Formula & Space group & System & Theory & Net spin on the atom (in its Voronoi cell) [electrons] \\
\hline
zircon-type ZrSiO$_4$ & - & Al–Y defect pair (Al$_{Si}$–Y$_{Zr}$), charge -1, spin 1/2, about Cs symmetry, nucleus: Si with 4 O at 1.62 to 1.63 Å, 3.51 Å from the atom with the most spin, mean of 2 alike & HSE06 & 0.000 \\
4H-SiC & P6$_3$mc, hexagonal & interstitial Ru, 4H polytype, charge -1, spin 1/2, about C1 symmetry, nucleus: Si with 4 C at 1.86 to 2.01 Å and 1 Ru at 2.28 Å, 2.28 Å from the atom with the most spin & PBEsol on HSE06 geometries & 0.012 \\
tetragonal rutile SnO$_2$ & - & Ga–H defect pair (Ga$_{Sn}$–H$_{i}$), charge +1, spin 1/2, about C1 symmetry, nucleus: Sn with 6 O at 2.03 to 2.22 Å, 4.9 Å from the atom with the most spin & PBEsol on HSE06 geometries & 0.000 \\
monoclinic HfO$_2$ & P2$_1$/c, monoclinic & La–Sn defect pair (La$_{Hf}$–Sn$_{Hf}$), charge 0, spin 1/2, about C1 symmetry, nucleus: Hf with 7 O at 2.02 to 2.30 Å, 2.16 Å from the atom with the most spin & DD-PBE0 on HSE06 geometries & -0.002 \\